Relaxed structures from a DFT study of Si on Sb's site next to Te on Sb's site in GaSb (F-43m)

They can include metastable forms and reference structures, such as a clean host or a free molecule. Learned potentials proposed many of the starting structures, and made any amorphous part.

A periodic cell (Ga128Sb126SiTe), relaxed in HSE06:
256
Lattice="-12.2812 12.2812 12.2812 12.2812 -12.2812 12.2812 12.2812 12.2812 -12.2812" pbc="T T T"
Ga 12.278 12.282 -9.212
Sb 16.863 7.675 -7.672
Sb 7.673 10.744 -7.674
Sb 13.812 10.747 -7.674
Sb 10.741 13.815 -7.673
Ga 9.206 6.138 -6.139
Ga 6.137 9.215 -6.134
Ga 12.277 9.206 -6.142
Ga 9.205 12.28 -6.136
Sb 4.605 4.606 -4.605
Sb 16.882 4.601 -4.6
Sb 7.672 7.676 -4.604
Sb 13.814 7.666 -4.612
Sb 4.6 10.75 -4.597
Sb 10.743 10.744 -4.605
Sb 7.664 13.814 -4.598
Ga 6.136 6.144 -3.066
Ga 12.277 6.137 -3.071
Ga 18.419 6.138 -3.068
Ga 9.206 9.211 -3.068
Ga 15.35 9.203 -3.075
Ga 12.281 12.278 -3.072
Ga 9.211 15.345 -3.075
Ga 3.073 15.355 -3.068
Ga 3.06 9.231 -3.047
Ga 6.124 12.288 -3.05
Sb 4.607 1.537 -1.539
Sb 16.885 1.533 -1.535
Sb 7.674 4.606 -1.537
Sb 13.814 4.604 -1.535
Sb 4.6 7.679 -1.532
Sb 10.743 7.675 -1.536
Sb 7.667 10.745 -1.532
Sb 13.816 10.742 -1.538
Sb 1.548 10.777 -1.502
Sb 4.548 13.791 -1.507
Sb 1.509 16.829 -1.506
Ga 6.178 15.294 -0.064
Ga 3.012 18.459 -0.064
Ga 3.067 0.006 -0.004
Ga 9.211 0.003 0
Ga 15.351 -0.003 0.001
Ga 6.138 3.073 0
Ga 12.278 3.07 0.001
Ga 18.42 3.069 0
Ga 3.064 6.147 0.004
Ga 9.203 6.145 0.001
Ga 15.349 6.139 0
Ga 6.117 9.226 0.009
Ga 12.277 9.211 -0.001
Ga 9.204 12.281 -0.004
Ga 2.939 12.389 0.132
Ga 0.108 15.22 0.132
Sb 4.603 -1.527 1.535
Sb 1.533 1.537 1.535
Sb 7.675 1.538 1.535
Sb 13.815 1.534 1.535
Sb 19.957 1.533 1.535
Sb -1.535 4.608 1.535
Sb 4.603 4.608 1.535
Sb 10.741 4.608 1.535
Sb 16.889 4.608 1.536
Sb 1.533 7.687 1.535
Sb 7.664 7.683 1.534
Sb 13.814 7.676 1.535
Sb 10.74 10.747 1.536
Sb 4.567 10.771 1.519
Si 1.522 13.803 1.513
Sb -1.511 16.848 1.519
Te 4.578 16.86 1.542
Sb -1.535 23.022 1.536
Sb -1.499 10.783 1.551
Sb 7.667 13.807 1.555
Sb 1.525 19.948 1.555
Ga 0.125 12.406 2.949
Ga 2.872 15.153 3.012
Ga 3.065 -3.061 3.064
Ga 9.21 -3.071 3.078
Ga 15.352 -3.07 3.074
Ga 6.141 0.005 3.073
Ga 12.279 -0.001 3.074
Ga 18.421 -0.001 3.071
Ga -3.07 3.071 3.068
Ga 3.07 3.072 3.072
Ga 9.211 3.071 3.073
Ga 15.352 3.071 3.07
Ga 0.003 6.147 3.066
Ga 6.139 6.142 3.073
Ga 12.279 6.14 3.07
Ga -3.047 9.235 3.061
Ga 3.069 9.224 3.076
Ga 9.206 9.208 3.071
Ga 6.113 12.259 3.074
Ga 12.281 12.278 3.069
Ga -3.057 15.35 3.076
Ga -0.022 18.395 3.074
Ga -3.073 21.487 3.071
Sb 10.747 -4.607 4.607
Sb 16.887 -4.604 4.609
Sb 7.674 -1.534 4.607
Sb 13.816 -1.535 4.608
Sb 4.607 1.538 4.61
Sb 10.746 1.535 4.608
Sb 16.884 1.533 4.606
Sb -4.605 4.607 4.603
Sb 1.533 4.608 4.606
Sb 7.677 4.606 4.609
Sb 13.814 4.604 4.605
Sb -1.533 7.682 4.601
Sb 4.602 7.677 4.604
Sb 10.744 7.674 4.607
Sb -4.6 10.749 4.601
Sb 7.671 10.744 4.605
Sb 13.815 10.742 4.608
Sb 1.516 10.777 4.569
Sb -1.504 13.798 4.569
Sb 4.582 13.822 4.581
Sb 10.746 13.812 4.607
Sb -4.604 16.883 4.604
Sb 1.54 16.864 4.581
Sb 7.675 16.864 4.61
Sb -1.538 19.953 4.605
Ga 9.207 -6.137 6.14
Ga 15.35 -6.133 6.149
Ga 6.144 -3.074 6.14
Ga 12.281 -3.068 6.147
Ga 3.071 0 6.141
Ga 9.213 0 6.147
Ga 15.348 0.003 6.147
Ga -0.001 3.07 6.14
Ga 6.147 3.069 6.149
Ga 12.284 3.067 6.147
Ga 18.423 3.069 6.136
Ga -3.066 6.144 6.133
Ga 3.071 6.142 6.14
Ga 9.215 6.137 6.147
Ga 15.35 6.142 6.136
Ga 0.007 9.231 6.119
Ga 6.138 9.206 6.142
Ga 12.279 9.205 6.145
Ga -3.051 12.289 6.119
Ga 3.062 12.27 6.126
Ga 9.205 12.277 6.14
Ga -0.011 15.343 6.126
Ga 6.113 15.34 6.136
Ga -6.14 15.353 6.14
Ga 3.059 18.394 6.136
Sb 10.742 -7.676 7.674
Sb 7.673 -4.607 7.678
Sb 13.817 -4.595 7.687
Sb 4.605 -1.539 7.674
Sb 10.748 -1.533 7.682
Sb 1.534 1.535 7.676
Sb 7.685 1.537 7.687
Sb 13.812 1.532 7.686
Sb -1.537 4.607 7.675
Sb 4.606 4.605 7.677
Sb 10.749 4.6 7.684
Sb 16.883 4.602 7.669
Sb -4.602 7.68 7.669
Sb 1.533 7.686 7.664
Sb 7.675 7.673 7.678
Sb 13.813 7.664 7.683
Sb -7.674 10.744 7.675
Sb -1.533 10.748 7.669
Sb 4.602 10.747 7.671
Sb 10.743 10.744 7.676
Sb -4.596 13.815 7.664
Sb 1.533 13.814 7.666
Sb 7.666 13.814 7.669
Sb -1.534 16.884 7.671
Ga 15.349 -9.207 9.211
Ga 12.277 -6.136 9.211
Ga 9.212 -3.069 9.213
Ga 6.145 -0.004 9.211
Ga 12.277 -0.003 9.233
Ga 3.073 3.068 9.211
Ga 9.231 3.061 9.234
Ga -6.142 6.14 9.19
Ga 0.004 6.145 9.202
Ga 6.144 6.136 9.215
Ga 12.288 6.124 9.231
Ga -3.067 9.215 9.205
Ga 3.07 9.21 9.208
Ga 9.211 9.206 9.213
Ga 15.344 9.212 9.206
Ga -6.137 12.286 9.202
Ga 0.001 12.282 9.206
Ga 6.136 12.277 9.21
Ga 12.277 12.281 9.209
Ga 3.061 15.342 9.21
Ga -3.071 15.351 9.208
Ga 9.203 15.351 9.206
Sb 7.675 -7.676 10.748
Sb 13.814 -7.673 10.746
Sb 4.605 -4.606 10.748
Sb 10.747 -4.601 10.749
Sb 7.68 -1.533 10.749
Sb -1.536 1.534 10.747
Sb 4.608 1.533 10.746
Sb -4.602 4.621 10.739
Sb 1.537 4.608 10.742
Sb 7.679 4.601 10.749
Sb -7.661 7.68 10.739
Sb -1.532 7.679 10.741
Sb 4.606 7.675 10.745
Sb 10.745 7.667 10.749
Sb -10.748 10.746 10.747
Sb 1.535 10.746 10.744
Sb 7.675 10.743 10.746
Sb -4.603 10.75 10.741
Sb -1.535 13.816 10.744
Sb 10.742 13.816 10.743
Sb 10.777 1.548 10.78
Ga 12.277 -9.209 12.279
Ga 9.211 -6.137 12.281
Ga 6.144 -3.069 12.28
Ga 12.277 -3.051 12.281
Ga 3.072 -0.003 12.279
Ga 9.229 -0.004 12.281
Ga 0.006 3.068 12.277
Ga 6.147 3.064 12.286
Ga -3.055 6.138 12.279
Ga 3.073 6.139 12.282
Ga 9.226 6.118 12.29
Ga -6.144 9.227 12.279
Ga 0.002 9.212 12.282
Ga 6.145 9.203 12.283
Ga 12.28 9.205 12.278
Ga 9.211 12.278 12.28
Sb 7.687 -4.593 13.818
Sb 4.607 -1.535 13.816
Sb 1.537 1.533 13.816
Sb 7.687 1.533 13.816
Sb -1.528 4.604 13.816
Sb 4.607 4.603 13.817
Sb -4.604 7.678 13.797
Sb 1.537 7.676 13.816
Sb 7.683 7.664 13.815
Sb -1.538 10.743 13.816
Sb 4.608 10.742 13.816
Ga 6.147 -6.133 15.347
Ga 3.07 -3.069 15.349
Ga 6.146 0.003 15.347
Ga -3.061 3.066 15.345
Ga 3.072 3.07 15.353
Ga 0.005 6.142 15.354
Ga 6.142 6.139 15.355
Ga -6.102 6.18 15.395
Sb 4.606 -4.604 16.884
Sb 4.607 1.533 16.887
Sb 1.537 4.607 16.891
Ga 6.143 -3.066 18.414
Ga 3.069 0 18.421
Ga -0.001 3.071 18.422
Sb 1.534 1.535 19.957

A periodic cell (Ga128Sb126SiTe), relaxed in DD-r2SCAN (6.5% exact exchange):
256
Lattice="-12.2437 12.2437 12.2437 12.2437 -12.2437 12.2437 12.2437 12.2437 -12.2437" pbc="T T T"
Ga 12.24 12.244 -9.183
Sb 7.65 10.712 -7.651
Sb 13.77 10.714 -7.65
Sb 16.812 7.652 -7.648
Sb 10.709 13.773 -7.65
Ga 9.178 6.12 -6.12
Ga 6.118 9.187 -6.115
Ga 12.24 9.178 -6.123
Ga 9.177 12.242 -6.117
Sb 4.591 4.593 -4.59
Sb 16.83 4.587 -4.586
Sb 13.772 7.643 -4.599
Sb 7.649 7.653 -4.589
Sb 4.586 10.717 -4.583
Sb 10.711 10.711 -4.591
Sb 7.64 13.771 -4.584
Ga 3.058 3.065 -3.061
Ga 6.117 6.126 -3.057
Ga 12.239 6.118 -3.062
Ga 18.363 6.12 -3.058
Ga 9.178 9.183 -3.059
Ga 15.304 9.175 -3.066
Ga 12.243 12.24 -3.063
Ga 3.064 15.308 -3.058
Ga 9.183 15.298 -3.065
Ga 3.051 9.204 -3.037
Ga 6.105 12.251 -3.04
Sb 4.593 1.533 -1.534
Sb 10.713 1.531 -1.532
Sb 16.833 1.529 -1.53
Sb 22.953 1.531 -1.533
Sb 7.651 4.592 -1.532
Sb 13.772 4.59 -1.53
Sb 4.586 7.656 -1.527
Sb 10.71 7.652 -1.531
Sb 1.543 10.745 -1.496
Sb 7.644 10.712 -1.527
Sb 13.774 10.709 -1.533
Sb 4.533 13.748 -1.501
Sb 1.504 16.777 -1.501
Ga 6.159 15.246 -0.064
Ga 3.002 18.403 -0.064
Ga 3.058 0.006 -0.004
Ga 9.183 0.003 0.001
Ga 15.305 -0.003 0.001
Ga 6.12 3.064 0
Ga 12.24 3.061 0.001
Ga 18.364 3.06 0
Ga 3.054 6.128 0.005
Ga 9.175 6.127 0.002
Ga 15.303 6.121 0
Ga 6.098 9.199 0.009
Ga 12.24 9.183 -0.001
Ga 9.176 12.243 -0.004
Ga 2.928 12.354 0.133
Ga 0.11 15.172 0.133
Sb 4.589 -1.522 1.53
Sb 1.528 1.533 1.531
Sb 7.652 1.533 1.531
Sb 13.773 1.529 1.531
Sb 19.896 1.528 1.53
Sb -1.531 4.594 1.531
Sb 4.589 4.594 1.531
Sb 10.709 4.594 1.53
Sb 16.838 4.594 1.531
Sb 1.528 7.664 1.531
Sb 7.64 7.661 1.529
Sb 13.772 7.653 1.53
Sb 4.552 10.739 1.514
Sb 10.708 10.714 1.531
Sb -1.493 10.751 1.546
Si 1.517 13.761 1.509
Sb 7.644 13.764 1.55
Sb -1.505 16.796 1.514
Te 4.563 16.807 1.537
Sb 1.52 19.888 1.55
Sb -1.53 22.952 1.531
Ga 0.126 12.37 2.939
Ga 2.861 15.106 3.001
Ga 3.056 -3.051 3.055
Ga 9.182 -3.062 3.068
Ga 15.305 -3.06 3.064
Ga 6.123 0.005 3.064
Ga 12.242 -0.001 3.064
Ga 18.365 -0.001 3.061
Ga -3.061 3.061 3.059
Ga 3.061 3.063 3.063
Ga 9.183 3.062 3.064
Ga 15.305 3.062 3.061
Ga 0.003 6.128 3.057
Ga 6.12 6.124 3.064
Ga 12.242 6.121 3.061
Ga -3.037 9.207 3.052
Ga 3.059 9.196 3.067
Ga 9.178 9.181 3.062
Ga 6.095 12.222 3.064
Ga 12.244 12.241 3.06
Ga -3.048 15.303 3.067
Ga -0.022 18.339 3.064
Ga -3.064 21.422 3.062
Sb 10.714 -4.593 4.593
Sb 16.835 -4.59 4.595
Sb 7.651 -1.529 4.593
Sb 13.774 -1.53 4.594
Sb 4.593 1.533 4.596
Sb 10.713 1.53 4.594
Sb 16.833 1.529 4.592
Sb -4.591 4.593 4.589
Sb 1.528 4.594 4.592
Sb 7.653 4.592 4.595
Sb 13.772 4.59 4.592
Sb -1.528 7.659 4.588
Sb 4.587 7.654 4.59
Sb 10.711 7.651 4.593
Sb -4.586 10.716 4.588
Sb 1.511 10.745 4.555
Sb 7.648 10.711 4.591
Sb 13.773 10.709 4.594
Sb -1.499 13.756 4.555
Sb 4.567 13.78 4.566
Sb 10.714 13.77 4.593
Sb -4.59 16.832 4.59
Sb 1.535 16.811 4.566
Sb 7.651 16.812 4.596
Sb -1.533 19.892 4.591
Ga 9.179 -6.118 6.121
Ga 15.303 -6.114 6.13
Ga 6.125 -3.064 6.121
Ga 12.243 -3.058 6.129
Ga 3.062 0 6.122
Ga 9.185 0 6.129
Ga 15.301 0.003 6.128
Ga -0.001 3.06 6.121
Ga 6.129 3.06 6.13
Ga 12.247 3.058 6.128
Ga 18.366 3.06 6.118
Ga -3.057 6.125 6.115
Ga 3.062 6.123 6.122
Ga 9.186 6.119 6.129
Ga 15.303 6.123 6.118
Ga 0.007 9.203 6.1
Ga 6.119 9.179 6.124
Ga 12.242 9.177 6.127
Ga 3.052 12.233 6.107
Ga 9.177 12.24 6.121
Ga -3.041 12.251 6.1
Ga -6.121 15.306 6.122
Ga -0.011 15.296 6.107
Ga 6.093 15.294 6.117
Ga 3.049 18.338 6.117
Sb 16.831 4.588 7.646
Sb -4.588 7.656 7.646
Sb 1.529 7.663 7.641
Sb -1.528 10.716 7.645
Sb 4.588 10.715 7.647
Sb -4.582 13.773 7.641
Sb 1.528 13.772 7.643
Sb 7.642 13.772 7.645
Sb -1.529 16.832 7.647
Sb 10.709 -7.653 7.651
Sb 7.65 -4.593 7.655
Sb 13.775 -4.581 7.664
Sb 4.591 -1.534 7.651
Sb 10.715 -1.528 7.658
Sb 1.53 1.53 7.653
Sb 7.662 1.532 7.664
Sb 13.77 1.527 7.663
Sb -1.533 4.593 7.652
Sb 4.592 4.592 7.653
Sb 10.717 4.587 7.661
Sb 7.652 7.65 7.654
Sb 13.771 7.641 7.66
Sb -7.651 10.712 7.652
Sb 10.71 10.711 7.653
Ga 12.239 -6.117 9.184
Ga 9.183 -3.06 9.185
Ga 6.127 -0.004 9.183
Ga 12.24 -0.003 9.205
Ga 3.064 3.059 9.183
Ga 9.203 3.051 9.207
Ga -6.123 6.121 9.163
Ga 0.005 6.126 9.174
Ga 6.125 6.117 9.187
Ga 12.25 6.105 9.204
Ga -3.058 9.187 9.177
Ga 3.061 9.182 9.18
Ga 9.183 9.178 9.185
Ga 15.297 9.184 9.178
Ga -6.118 12.249 9.174
Ga 0 12.245 9.178
Ga 6.117 12.24 9.182
Ga 12.24 12.244 9.181
Ga -3.062 15.305 9.18
Ga 3.052 15.296 9.183
Ga 9.174 15.304 9.178
Sb 7.651 -7.652 10.715
Sb 13.771 -7.649 10.713
Sb 4.591 -4.592 10.715
Sb 10.715 -4.587 10.717
Sb 7.656 -1.529 10.717
Sb -1.531 1.529 10.714
Sb 4.594 1.528 10.713
Sb 10.745 1.543 10.748
Sb -4.588 4.606 10.706
Sb 1.532 4.594 10.709
Sb 7.656 4.587 10.716
Sb 10.712 7.644 10.717
Sb -7.638 7.656 10.706
Sb -1.527 7.656 10.708
Sb 4.592 7.651 10.712
Sb -10.715 10.713 10.714
Sb -4.588 10.717 10.708
Sb 1.53 10.714 10.711
Sb 7.651 10.71 10.713
Ga 12.24 -9.18 12.241
Ga 9.183 -6.118 12.243
Ga 6.125 -3.06 12.243
Ga 12.24 -3.042 12.244
Ga 3.063 -0.003 12.241
Ga 9.201 -0.004 12.244
Ga 0.006 3.059 12.239
Ga 6.128 3.055 12.248
Ga -3.045 6.119 12.241
Ga 3.064 6.12 12.244
Ga -6.125 9.199 12.241
Ga 0.002 9.183 12.244
Ga 6.126 9.175 12.245
Ga 12.243 9.177 12.24
Ga 9.183 12.24 12.242
Ga 9.199 6.099 12.253
Sb 7.664 -4.579 13.776
Sb 4.593 -1.53 13.774
Sb 1.532 1.529 13.774
Sb 7.663 1.529 13.774
Sb -1.523 4.59 13.774
Sb 4.593 4.589 13.775
Sb 7.66 7.641 13.773
Sb -4.59 7.654 13.755
Sb 1.533 7.652 13.774
Sb -1.534 10.71 13.774
Sb 4.594 10.709 13.774
Ga 6.129 -6.114 15.301
Ga 3.061 -3.06 15.303
Ga 6.127 0.003 15.301
Ga -3.052 3.057 15.299
Ga 3.063 3.061 15.307
Ga 0.005 6.123 15.307
Ga 6.123 6.121 15.308
Ga -6.083 6.162 15.348
Sb 4.592 -4.59 16.833
Sb 4.593 1.529 16.836
Sb 1.533 4.594 16.84
Ga 6.125 -3.056 18.358
Ga 3.06 0 18.365
Ga -0.001 3.062 18.366
Sb 1.53 1.53 19.897

A periodic cell (Ga128Sb126SiTe), relaxed in r2SCAN:
256
Lattice="-12.2643 12.2643 12.2643 12.2643 -12.2643 12.2643 12.2643 12.2643 -12.2643" pbc="T T T"
Ga 12.261 12.265 -9.199
Sb 16.84 7.665 -7.661
Sb 7.663 10.73 -7.664
Sb 13.793 10.732 -7.663
Sb 10.727 13.797 -7.662
Ga 9.194 6.13 -6.131
Ga 6.129 9.202 -6.125
Ga 12.26 9.193 -6.133
Ga 9.192 12.263 -6.127
Sb 4.599 4.6 -4.598
Sb 16.859 4.595 -4.594
Sb 7.662 7.665 -4.597
Sb 13.795 7.655 -4.606
Sb 4.594 10.735 -4.59
Sb 10.729 10.729 -4.598
Sb 7.653 13.795 -4.591
Ga 3.064 3.07 -3.066
Ga 6.127 6.136 -3.062
Ga 12.26 6.128 -3.067
Ga 18.394 6.13 -3.064
Ga 9.193 9.199 -3.064
Ga 15.329 9.19 -3.071
Ga 12.264 12.261 -3.068
Ga 3.069 15.333 -3.063
Ga 9.199 15.323 -3.07
Ga 3.056 9.22 -3.042
Ga 6.115 12.271 -3.045
Sb 4.601 1.535 -1.537
Sb 10.731 1.533 -1.535
Sb 16.862 1.531 -1.533
Sb 22.991 1.533 -1.536
Sb 7.664 4.6 -1.535
Sb 13.795 4.598 -1.533
Sb 4.594 7.669 -1.53
Sb 10.728 7.665 -1.533
Sb 7.656 10.73 -1.53
Sb 13.797 10.727 -1.536
Sb 1.545 10.764 -1.498
Sb 4.54 13.771 -1.503
Sb 1.506 16.805 -1.503
Ga 6.169 15.272 -0.064
Ga 3.007 18.434 -0.064
Ga 3.063 0.006 -0.004
Ga 9.198 0.003 0.001
Ga 15.33 -0.003 0.001
Ga 6.13 3.069 0
Ga 12.261 3.067 0.001
Ga 18.395 3.065 0
Ga 3.059 6.139 0.005
Ga 9.19 6.137 0.002
Ga 15.329 6.131 0
Ga 6.108 9.215 0.009
Ga 12.261 9.199 -0.001
Ga 9.192 12.264 -0.004
Ga 2.932 12.376 0.135
Ga 0.111 15.196 0.135
Sb 4.597 -1.525 1.533
Sb 1.531 1.536 1.533
Sb 7.665 1.536 1.533
Sb 13.796 1.532 1.534
Sb 19.93 1.531 1.533
Sb -1.533 4.602 1.533
Sb 4.597 4.602 1.533
Sb 10.727 4.602 1.533
Sb 16.866 4.602 1.534
Sb 1.531 7.677 1.533
Sb 7.653 7.674 1.532
Sb 13.795 7.666 1.533
Sb 10.726 10.732 1.534
Sb -1.495 10.77 1.549
Sb 4.559 10.758 1.517
Si 1.519 13.784 1.511
Sb -1.507 16.823 1.517
Te 4.57 16.835 1.54
Sb -1.532 22.991 1.534
Sb 7.657 13.787 1.553
Sb 1.522 19.922 1.553
Ga 0.127 12.392 2.943
Ga 2.866 15.13 3.004
Ga 3.061 -3.056 3.06
Ga 9.197 -3.067 3.074
Ga 15.331 -3.065 3.069
Ga 6.133 0.005 3.069
Ga 12.263 -0.001 3.07
Ga 18.396 -0.001 3.066
Ga -3.066 3.067 3.064
Ga 3.066 3.068 3.068
Ga 9.199 3.067 3.069
Ga 15.331 3.067 3.066
Ga 0.003 6.138 3.062
Ga 6.13 6.134 3.07
Ga 12.263 6.132 3.066
Ga -3.042 9.223 3.057
Ga 3.064 9.212 3.072
Ga 9.193 9.196 3.067
Ga 6.105 12.243 3.07
Ga 12.265 12.261 3.066
Ga -3.053 15.329 3.072
Ga -0.022 18.369 3.07
Ga -3.069 21.458 3.067
Sb 10.733 -4.6 4.601
Sb 16.864 -4.598 4.603
Sb 7.664 -1.531 4.601
Sb 13.797 -1.533 4.602
Sb 4.601 1.536 4.604
Sb 10.731 1.533 4.602
Sb 16.861 1.531 4.599
Sb -4.598 4.6 4.597
Sb 1.531 4.601 4.599
Sb 7.666 4.6 4.603
Sb 13.795 4.597 4.599
Sb -1.53 7.672 4.595
Sb 4.595 7.667 4.597
Sb 10.729 7.663 4.601
Sb -4.593 10.735 4.595
Sb 7.66 10.729 4.599
Sb 13.796 10.727 4.602
Sb 1.514 10.764 4.562
Sb -1.501 13.779 4.562
Sb 4.574 13.803 4.573
Sb 10.732 13.794 4.601
Sb 1.538 16.839 4.574
Sb 7.664 16.84 4.604
Sb -4.598 16.86 4.597
Sb -1.536 19.925 4.599
Ga 9.194 -6.129 6.132
Ga 15.329 -6.124 6.141
Ga 6.135 -3.069 6.132
Ga 12.264 -3.063 6.139
Ga 3.067 0 6.132
Ga 9.201 0 6.139
Ga 15.327 0.003 6.139
Ga -0.001 3.065 6.132
Ga 6.139 3.065 6.141
Ga 12.267 3.063 6.139
Ga 18.397 3.065 6.128
Ga -3.062 6.135 6.125
Ga 3.067 6.133 6.132
Ga 9.202 6.129 6.139
Ga 15.329 6.133 6.128
Ga 0.007 9.219 6.11
Ga 6.129 9.194 6.134
Ga 12.262 9.193 6.137
Ga -3.046 12.272 6.11
Ga 3.057 12.254 6.117
Ga 9.193 12.261 6.131
Ga -6.131 15.332 6.132
Ga -0.011 15.322 6.117
Ga 6.103 15.319 6.127
Ga 3.054 18.368 6.127
Sb 10.727 -7.665 7.664
Sb 7.663 -4.601 7.668
Sb 13.798 -4.588 7.677
Sb 4.598 -1.537 7.664
Sb 10.734 -1.53 7.672
Sb 1.532 1.533 7.666
Sb 7.675 1.535 7.677
Sb 13.793 1.529 7.676
Sb -1.535 4.601 7.665
Sb 4.6 4.599 7.666
Sb 10.735 4.594 7.674
Sb 16.859 4.595 7.659
Sb -4.596 7.669 7.659
Sb 1.531 7.676 7.653
Sb 7.665 7.663 7.667
Sb 13.794 7.653 7.673
Sb -7.664 10.73 7.665
Sb -1.531 10.734 7.658
Sb 4.595 10.733 7.66
Sb 10.729 10.729 7.666
Sb -4.589 13.796 7.653
Sb 1.531 13.795 7.655
Sb 7.655 13.796 7.658
Sb -1.532 16.86 7.66
Ga 12.26 -6.127 9.199
Ga 9.199 -3.065 9.201
Ga 6.137 -0.004 9.199
Ga 12.261 -0.003 9.221
Ga 3.069 3.064 9.198
Ga 9.219 3.056 9.223
Ga -6.133 6.131 9.178
Ga 0.005 6.137 9.19
Ga 6.135 6.128 9.202
Ga 12.271 6.115 9.219
Ga -3.063 9.202 9.192
Ga 3.066 9.198 9.195
Ga 9.198 9.194 9.2
Ga 15.323 9.199 9.194
Ga -6.128 12.269 9.19
Ga 0 12.265 9.194
Ga 6.128 12.26 9.197
Ga 12.261 12.265 9.197
Ga -3.067 15.331 9.195
Ga 3.057 15.322 9.198
Ga 9.19 15.33 9.193
Sb 7.664 -7.665 10.733
Sb 13.795 -7.662 10.731
Sb 4.599 -4.599 10.733
Sb 10.733 -4.594 10.735
Sb 7.67 -1.531 10.735
Sb -1.534 1.532 10.732
Sb 4.602 1.531 10.731
Sb -4.595 4.614 10.724
Sb 1.535 4.602 10.727
Sb 7.669 4.594 10.734
Sb -7.651 7.669 10.724
Sb -1.529 7.669 10.726
Sb 4.599 7.664 10.73
Sb 10.73 7.657 10.735
Sb -10.733 10.731 10.732
Sb -4.596 10.736 10.726
Sb 1.533 10.732 10.729
Sb 7.664 10.729 10.731
Sb 10.763 1.546 10.766
Ga 12.261 -9.196 12.262
Ga 9.199 -6.128 12.264
Ga 6.136 -3.065 12.264
Ga 12.26 -3.047 12.264
Ga 3.068 -0.003 12.262
Ga 9.217 -0.004 12.264
Ga 0.006 3.064 12.26
Ga 6.138 3.06 12.269
Ga -3.05 6.13 12.262
Ga 3.069 6.131 12.265
Ga 9.214 6.109 12.274
Ga -6.135 9.214 12.262
Ga 0.002 9.199 12.265
Ga 6.137 9.19 12.266
Ga 12.264 9.192 12.261
Ga 9.198 12.261 12.263
Sb 7.678 -4.586 13.799
Sb 4.601 -1.533 13.798
Sb 1.535 1.531 13.798
Sb 7.676 1.531 13.798
Sb -1.525 4.597 13.798
Sb 4.601 4.597 13.798
Sb -4.598 7.667 13.778
Sb 1.535 7.665 13.798
Sb 7.673 7.653 13.796
Sb -1.536 10.728 13.797
Sb 4.602 10.727 13.797
Ga 6.139 -6.124 15.327
Ga 3.066 -3.065 15.328
Ga 6.138 0.003 15.327
Ga -3.057 3.062 15.324
Ga 3.068 3.066 15.333
Ga 0.005 6.133 15.333
Ga 6.133 6.131 15.334
Ga -6.093 6.172 15.374
Sb 4.6 -4.598 16.861
Sb 4.601 1.531 16.864
Sb 1.536 4.601 16.868
Ga 6.135 -3.062 18.389
Ga 3.065 0 18.396
Ga -0.001 3.067 18.397
Sb 1.532 1.533 19.93
